Simulation summary

rev-vdW-DF2 gives Al(N(CH3)2)(acac) adsorbed on Al/Cu-terminated θ-CuAl2(101) (acac: acetylacetonate) a shortest adsorbate-to-substrate Al–Cu bond distance of 2.37 Å, a shortest aluminum-aluminum bond from adsorbate to surface of 2.81 Å, a shortest adsorbate-to-substrate C–Al bond distance of 2.10 Å, a shortest adsorbate-to-substrate O–Al bond distance of 1.91 Å, a shortest adsorbate-to-substrate N–Al bond distance of 2.02 Å and a d_max(C-C) within the adsorbate of 1.53 Å.